DFT results

| compound | case | theory | remark | core-level Zr 3d5/2 binding-energy shift (relative to Zr bonded to 3 N and 5 C in gaseous ZrCp(NMe2)3) [eV] |
|---|---|---|---|---|
| hydroxylated monoclinic ZrO2(-111), with 4.5 bridging OH per nm² | Zr atom (in C5H6OZr; bonded to O and 5 C, and to 3 O of the surface) of the adsorbed product of the step (O)2Zr(C5H5)(NMe2)* + H2O → (O)2Zr(C5H5)(OH)* + HNMe2 (earlier: ZrCp(NMe2)3 binds at O-H and loses NMe2 as HNMe2, then the grafted group loses NMe2 as HNMe2 to another O-H), coverage 0.75 per nm² | PBEsol ΔSCF on r2SCAN+rVV10 geometries | not checked against measurements; the product may have lower forms; less sure for a transition metal in a compound | 0.39 |